DFT results

[vdW-DF3-opt1] RbScTeSe (space group P1) (remark: doubtful: it includes the strain energy of another functional's geometry): energy of mixing from RbScTe2 and RbScSe2 in the R-3m structure = 17.05 meV/atom